Simulation summary

tetragonal La₂ScAu₃Ge₄ (P4̄m2)
functional: r2SCAN
occupation n_5d per La atom: 2.1
occupied La 5d band center relative to the Fermi level: -2.92 eV
occupation n_4f per La atom: 0.2
occupied La 4f band center relative to the Fermi level: -1.96 eV
occupation n_3d per Sc atom: 1.8
occupied Sc 3d band center relative to the Fermi level: -2.08 eV

triclinic C₁₆H₁₈Cl₂N₂OZn (P1̄)
functional: r2SCAN+rVV10
occupation n_2p per N atom: 3.6
DOS-weighted average of E − E_VBM over occupied N 2p states: -5.17 eV
occupation n_1s per H atom: 0.7
DOS-weighted average of E − E_VBM over occupied H 1s states: -5.33 eV
occupation n_3d per Zn atom: 10
DOS-weighted average of E − E_VBM over occupied Zn 3d states: -5.57 eV

monoclinic Pt₄AuP (C2/c)
functional: r2SCAN
occupation n_5d per Pt atom: 9.0
occupied Pt 5d band center relative to the Fermi level: -3.29 eV
occupation n_5d per Au atom: 9.7
occupied Au 5d band center relative to the Fermi level: -4.02 eV
occupation n_3p per P atom: 3.3
occupied P 3p band center relative to the Fermi level: -6.27 eV

orthorhombic Hf₆ZrIn (Amm2)
functional: r2SCAN
occupation n_5p per In atom: 2.6
occupied In 5p band center relative to the Fermi level: -2.44 eV

LiPbSmCl6 (P-31c)
functional: r2SCAN+rVV10
occupation n_6s per Pb atom: 2.0
DOS-weighted average of E − E_VBM over occupied Pb 6s states: -5.83 eV
occupation n_6p per Pb atom: 1.2
occupation n_5d per Sm atom: 1.6
occupation n_3p per Cl atom: 5.5
DOS-weighted average of E − E_VBM over occupied Cl 3p states: -1.78 eV

rhombohedral Rb₄PaU₃S₈ (R3̄m)
functional: r2SCAN+rVV10
occupation n_5f per U atom: 3.0
occupied U 5f band center relative to the Fermi level: -0.80 eV
occupation n_3p per S atom: 4.7
occupied S 3p band center relative to the Fermi level: -4.00 eV

CsV2AsO8 (P-3)
functional: r2SCAN
occupation n_4p per As atom: 1.1
DOS-weighted average of E − E_VBM over occupied As 4p states: -5.60 eV
occupation n_2p per O atom: 4.8
DOS-weighted average of E − E_VBM over occupied O 2p states: -2.08 eV

Na2TiSiS5 (Cmc21)
functional: r2SCAN
occupation n_3d per Ti atom: 2.6
DOS-weighted average of E − E_VBM over occupied Ti 3d states: -2.44 eV
occupation n_3p per Si atom: 2.2
occupation n_3p per S atom: 4.8
DOS-weighted average of E − E_VBM over occupied S 3p states: -2.38 eV

orthorhombic CeCuInS₃ (Cmcm)
functional: r2SCAN
occupation n_5d per Ce atom: 2.2
occupation n_4f per Ce atom: 1.0
DOS-weighted average of E − E_VBM over occupied Ce 4f states: -1.28 eV
occupation n_3d per Cu atom: 9.6
DOS-weighted average of E − E_VBM over occupied Cu 3d states: -2.31 eV
occupation n_5s per In atom: 1.9

tetragonal HfNiGa₂ (I4mm)
functional: r2SCAN
occupation n_4p per Ga atom: 2.3
occupied Ga 4p band center relative to the Fermi level: -4.05 eV

orthorhombic ErPdSi (Pmmn)
functional: r2SCAN
occupation n_5d per Er atom: 2.1
occupied Er 5d band center relative to the Fermi level: -2.93 eV
occupation n_4d per Pd atom: 9.2
occupied Pd 4d band center relative to the Fermi level: -3.89 eV
occupation n_3p per Si atom: 3.0
occupied Si 3p band center relative to the Fermi level: -3.12 eV

C36 HfZn₂
functional: r2SCAN
occupation n_5d per Hf atom: 3.6
occupied Hf 5d band center relative to the Fermi level: -1.81 eV
occupation n_3d per Zn atom: 9.9
occupied Zn 3d band center relative to the Fermi level: -7.46 eV

triclinic C₂₀H₁₈N₂O₈ (P1̄)
functional: r2SCAN+rVV10
occupation n_2p per N atom: 3.4
DOS-weighted average of E − E_VBM over occupied N 2p states: -6.33 eV

orthorhombic Zr₃Zn₃Ga₂ (Cmcm)
functional: r2SCAN
occupation n_4p per Ga atom: 3.0
occupied Ga 4p band center relative to the Fermi level: -2.61 eV

Ni3RuPt12 (P4/mmm)
functional: r2SCAN
occupation n_3d per Ni atom: 8.7
occupied Ni 3d band center relative to the Fermi level: -2.00 eV
occupation n_4d per Ru atom: 7.1
occupied Ru 4d band center relative to the Fermi level: -2.99 eV
occupation n_5d per Pt atom: 8.9
occupied Pt 5d band center relative to the Fermi level: -3.65 eV

ScRh6Sn4 (P-6m2)
functional: r2SCAN
occupation n_3d per Sc atom: 1.6
occupied Sc 3d band center relative to the Fermi level: -1.99 eV
occupation n_4d per Rh atom: 8.5
occupied Rh 4d band center relative to the Fermi level: -2.25 eV
occupation n_5s per Sn atom: 1.3
occupied Sn 5s band center relative to the Fermi level: -8.12 eV

monoclinic Zr₇In₃ (C2/m)
functional: r2SCAN
occupation n_4d per Zr atom: 3.1
occupied Zr 4d band center relative to the Fermi level: -1.38 eV
occupation n_5s per In atom: 1.1
occupied In 5s band center relative to the Fermi level: -6.14 eV
occupation n_5p per In atom: 2.4
occupied In 5p band center relative to the Fermi level: -2.32 eV

tetragonal NiPtO₄ (I4₁md)
functional: r2SCAN+U
occupation n_3d per Ni atom: 8.0
occupied Ni 3d band center relative to the Fermi level: -3.43 eV
occupation n_5d per Pt atom: 7.3
occupied Pt 5d band center relative to the Fermi level: -4.78 eV
occupation n_2p per O atom: 4.9
occupied O 2p band center relative to the Fermi level: -3.73 eV

monoclinic Ba₃Zn₂As₄ (C2/m)
functional: r2SCAN+rVV10
occupation n_5p per Ba atom: 6.0
occupied Ba 5p band center relative to the Fermi level: -13.56 eV
occupation n_3d per Zn atom: 10
occupied Zn 3d band center relative to the Fermi level: -7.28 eV
occupation n_4s per As atom: 1.8
occupied As 4s band center relative to the Fermi level: -10.42 eV

orthorhombic Ca₂Au₃Al₅ (Cmc2₁)
functional: r2SCAN
occupation n_5d per Au atom: 9.6
occupied Au 5d band center relative to the Fermi level: -5.65 eV
occupation n_3p per Al atom: 2.5
occupied Al 3p band center relative to the Fermi level: -3.18 eV

La2FeGe3 (Fmmm)
functional: r2SCAN
occupation n_5d per La atom: 2.1
occupied La 5d band center relative to the Fermi level: -2.26 eV
occupation n_4f per La atom: 0.2
occupied La 4f band center relative to the Fermi level: -1.54 eV
occupation n_3d per Fe atom: 6.7
occupied Fe 3d band center relative to the Fermi level: -2.47 eV

rhombohedral Ag₆TcF₁₂ (R3̄)
functional: r2SCAN
occupation n_4d per Ag atom: 9.7
occupied Ag 4d band center relative to the Fermi level: -1.72 eV
occupation n_4d per Tc atom: 4.5
occupied Tc 4d band center relative to the Fermi level: -4.01 eV
occupation n_2p per F atom: 5.6
occupied F 2p band center relative to the Fermi level: -4.54 eV

hexagonal Ni₃InSn₅ (P6/mmm)
functional: r2SCAN
occupation n_3d per Ni atom: 8.9
occupied Ni 3d band center relative to the Fermi level: -2.05 eV
occupation n_5s per In atom: 1.6
occupied In 5s band center relative to the Fermi level: -4.25 eV
occupation n_5p per In atom: 1.4
occupied In 5p band center relative to the Fermi level: -4.02 eV

SrMgIr2Si (P4/nmm)
functional: r2SCAN
occupation n_5d per Ir atom: 8.5
occupied Ir 5d band center relative to the Fermi level: -2.54 eV
occupation n_3p per Si atom: 2.9
occupied Si 3p band center relative to the Fermi level: -4.15 eV